Computed values

According to MS-B86bl, TiNiGe (space group Pnma, orthorhombic) (remark: doubtful: it includes the strain energy of another functional's geometry) has an energy of formation of -0.75 eV/atom.

According to HSE12s, MgScInZn (space group Pmmm, orthorhombic) has a computed band gap of 0.00 eV.

At the PET-OMAD-S (machine-learned potential) level, HfZrO4 (space group Pmn21) shows a volume of 9.8 Å³/atom.

According to PET-OMat-S (machine-learned potential), Ni₂Cu₂Al (space group I4/mmm, tetragonal) (+2% biaxial strain in the (001) plane, other dimensions held) (remark: without LO-TO splitting) has a top optical phonon of 301 cm-1.

According to HSE06, L12 MgAl₃ has a density of states within about 0.2 eV of the Fermi level of 0.276 states/eV per atom.

According to rMS-RPBEl, In₃YSb₂S₆ (space group Cm, monoclinic) (remark: doubtful) has a mean electron mass of 0.43 m_e.

According to PBEsol, KNa₂P (space group Fm3̄m, cubic) has an energy of formation of -0.27 eV/atom.

According to rev-vdW-DF2, Hf₂CrIn (space group P4/mmm, tetragonal) (+1.6% uniaxial strain along [100]) has a density of states within about 0.2 eV of the Fermi level of 0.722 states/eV per atom, a mean Fermi velocity of 3.134 10⁵ m/s, an energy relative to the unstrained cell of 1.778 meV/atom and a uniaxial stress, positive in tension of 1.862 GPa.

At the r2SCAN level, ZrV₂N₃ (space group P4/mmm, tetragonal) (on the lattice of ZrTi2N3) shows a mean distance to the nearest neighbour of 2.104 Å and a mean distance from the V site to its 6 nearest neighbours of 2.177 Å.

According to r2SCAN, AlGeP (space group Cm, monoclinic) has a lattice constant a of 6.774 Å, a lattice constant b of 3.916 Å, a lattice constant c of 9.932 Å, a density of 3.381 g/cm³, a mean distance to the nearest neighbour of 2.379 Å and a mean distance from Ge to its 4 nearest neighbours of 2.422 Å.

According to PBEsol, PbMg₅Se₆ (space group C2/m, monoclinic) has an energy of formation of -1.11 eV/atom.

At the r2SCAN level, MgFePt2 (space group P4/mmm) (+0.5% biaxial strain in the (001) plane) shows a lattice constant a of 2.867 Å, a lattice constant c of 7.199 Å, a density of 13.20 g/cm³, a mean distance to the nearest neighbour of 2.683 Å, a shortest distance from Mg to its first shell of neighbours of 2.768 Å and a longest distance from Mg to its first shell of neighbours of 2.867 Å.

At the HSEsol level, TiWTaC₃ (space group Imm2, orthorhombic) shows a density of states within about 0.2 eV of the Fermi level of 0.279 states/eV per atom.

According to r2SCAN, RhNiCuGa (space group F4̄3m, cubic) has a computed band gap of 0.00 eV.

According to PBEsol, CuPt₇Ge₂ (space group Cm, monoclinic) has a shear modulus (Hill average) of 61.62 GPa, a Young's modulus (Hill average) of 168.5 GPa, a Poisson's ratio (Hill average) of 0.367, a longitudinal speed of sound in a polycrystal of 4.187 km/s, a transverse speed of sound in a polycrystal of 1.917 km/s and an elastic Debye temperature of 257.4 K.

At the r2SCAN level, MgAg₂SiSe₂S₂ (space group Pc, monoclinic) shows a static permittivity of 8.1.